DFT results

amorphous SiO$_{2}$ with 4.1 OH/nm², reaction OH* + nPrCOOH → C4H7O2* + H2O (nPrCOOH = butanoic acid), 1.45 nm² cell, gas at 10 Pa
functional: transition-state theory on optB88-vdW//r2SCAN+rVV10
remark: r2SCAN+rVV10 missed its lab check on sticking probabilities; one patch of a glass that a learned potential made; the slab has a lower form
Arrhenius parameter E$_{a}$ for the rate constant from the adsorbed state at 250 °C: 1.06 eV
log10 of the first-order rate constant for reaction of the adsorbed species, in s⁻¹, at 250 °C: 2.4
log10 k$_{r}$ (reverse reaction, k$_{r}$ in s⁻¹) at 250 °C: 7.3
log10 of the reaction probability at 250 °C: -2.8

clean W(110) surface, reaction [C4H3N]H* + MoCl5 → [C4H3N]MoCl4* + HCl at a full inhibitor layer of pyrrole (bound by pyrrole → C4H4N* + ½ H2; 4.7 per nm²), 1.48 nm² cell, gas at 10 Pa
functional: transition-state theory on r2SCAN+rVV10
remark: not checked against measurements; each molecule is taken to wait as the bound ion; from a constrained structure, not a true saddle; the adsorbed precursor is ionized, so this holds only at about one per cell; with estimated vibrations
Arrhenius parameter E$_{a}$ for the rate constant from the adsorbed state at 400 °C: 1.27 eV
log10 of the pre-exponential factor for the reaction from the adsorbed state in s⁻¹ at 400 °C: 11.4
log10 of the first-order rate constant for reaction of the adsorbed species, in s⁻¹, at 400 °C: 1.8

(0001) surface of β-Si$_{3}$N$_{4}$ with 6.0 OH and 6.0 NH groups per square nanometre, reaction O-H* + MoOF4 → O-MoOF3* + HF, 1.50 nm² cell, gas at 10 Pa
functional: transition-state theory on r2SCAN+rVV10
remark: this method missed its lab check on sticking probabilities; from a constrained structure, not a true saddle; includes a surface proton's move; the slab has a lower form; with estimated vibrations
Arrhenius parameter E$_{a}$ for the rate constant from the adsorbed state at 250 °C: 1.16 eV
log10 of the pre-exponential factor for the reaction from the adsorbed state in s⁻¹ at 250 °C: 13.2
log10 of the first-order rate constant for reaction of the adsorbed species, in s⁻¹, at 250 °C: 2.0

amorphous HfO2 with 6.7 OH per nm², reaction O-H* + Hf(NMe2)4 → O-Hf(NMe2)3* + HNMe2 (Hf(NMe2)4 = tetrakis(dimethylamido)hafnium) at a full inhibitor layer of (dimethylamino)trimethylsilane (bound by SiMe3(NMe2) + H* → SiC3H9* + C2H7N; 2.5 per nm²), 1.19 nm² cell, gas at 10 Pa
functional: transition-state theory on optB88-vdW//r2SCAN+rVV10
remark: not checked against measurements; one patch of a glass that a learned potential made; the top may be a constrained point on the way into the layer; with estimated vibrations
Arrhenius parameter E$_{a}$ for the rate constant from the adsorbed state at 250 °C: 1.53 eV
log10 of the first-order rate constant for reaction of the adsorbed species, in s⁻¹, at 250 °C: -4.9
log10 of the reaction probability at 250 °C: -13.4

clean Cu(111) surface, reaction HfCl4 → HfCl3* + Cl* at a full inhibitor layer of (dimethylamino)dimethyl(octyl)silane (bound by SiMe2(nOct)(NMe2) → SiC12H28N* + ½ H2; 1.3 per nm²), 1.48 nm² cell, gas at 10 Pa
functional: transition-state theory on rev-vdW-DF2//r2SCAN+rVV10
remark: not checked against measurements; from a constrained structure, not a true saddle; the inhibitors move aside, over an unknown barrier; the top may be a constrained point on the way into the layer; with estimated vibrations
Arrhenius parameter E$_{a}$ for the rate constant from the adsorbed state at 250 °C: 0.77 eV
log10 of the first-order rate constant for reaction of the adsorbed species, in s⁻¹, at 250 °C: 4.7
log10 k$_{r}$ (reverse reaction, k$_{r}$ in s⁻¹) at 250 °C: 3.3
log10(forward TOF / s⁻¹) at 250 °C, without the back reaction: -5.2

clean Ru(0001) surface, reaction Ru(chd)(CO)3 → Ru(chd)(CO)2* + CO* (Ru(chd)(CO)3 = tricarbonyl(1,3-cyclohexadiene)ruthenium) at a full inhibitor layer of bis(dimethylamino)dimethylsilane (bound by SiMe2(NMe2)2 → SiC6H17N2* + ½ H2; 1.9 per nm²), 1.57 nm² cell, gas at 10 Pa
functional: transition-state theory on r2SCAN+rVV10
remark: not checked against measurements; from a constrained structure, not a true saddle; the inhibitors move aside, over an unknown barrier; the rate leaves out the wait in a deeper state, so may be far too fast; the top may be a constrained point on the way into the layer; with estimated vibrations
Arrhenius parameter E$_{a}$ for the rate constant from the adsorbed state at 250 °C: 0.99 eV
log10 of the pre-exponential factor for the reaction from the adsorbed state in s⁻¹ at 250 °C: 12.1
log10 of the first-order rate constant for reaction of the adsorbed species, in s⁻¹, at 250 °C: 2.5
log10 k$_{r}$ (reverse reaction, k$_{r}$ in s⁻¹) at 250 °C: -19.5
log10 of the reaction probability at 250 °C: -10.9

amorphous Al$_{2}$O$_{3}$ with 7.2 OH/nm², reaction C6H6N* + H2 → aniline + H* at a full inhibitor layer of aniline (bound by aniline + OH* → C6H6N* + H2O; 4.5 per nm²), 1.11 nm² cell, gas at 10 Pa
functional: transition-state theory on r2SCAN+rVV10
remark: this method missed its lab check on layers' densities and losses; one patch of a glass that a learned potential made; the slab has a lower form
Arrhenius parameter E$_{a}$ for the rate constant from the adsorbed state at 250 °C: 1.72 eV
log10 of the pre-exponential factor for the reaction from the adsorbed state in s⁻¹ at 250 °C: 11.7
log10 of the first-order rate constant for reaction of the adsorbed species, in s⁻¹, at 250 °C: -4.8
log10 k$_{r}$ (reverse reaction, k$_{r}$ in s⁻¹) at 250 °C: 7.7
log10 of the reaction probability at 250 °C: -19.0

amorphous Ta2O5 with 4.7 OH per nm², reaction [C2H5O]* + Ru(tmm)(CO)3 → [C2H5O]Ru(tmm)(CO)2* + CO (Ru(tmm)(CO)3 = tricarbonyl(trimethylenemethane)ruthenium) at a full inhibitor layer of ethanol (bound by EtOH + OH* → C2H5O* + H2O; 4.7 per nm²), 1.27 nm² cell, gas at 10 Pa
functional: transition-state theory on optB88-vdW//r2SCAN+rVV10
remark: not checked against measurements; from a constrained structure, not a true saddle; one patch of a glass that a learned potential made; the slab has a lower form; the true top may be higher; with estimated vibrations
Arrhenius parameter E$_{a}$ for the rate constant from the adsorbed state at 250 °C: 2.08 eV
log10 of the first-order rate constant for reaction of the adsorbed species, in s⁻¹, at 250 °C: -7.3
log10 of the reaction probability at 250 °C: -19.5